1. the gas-phase dissociative electron attachment e⁻ + Pt(OH)(acac) → Pt(OH)⁻ + acac, acac: acetylacetonato: PBE0-D3(BJ)//ωB97X-D3(BJ) (remark: not checked against measurements) E<sub>th</sub> (thermochemical, 0 K) 1.72 eV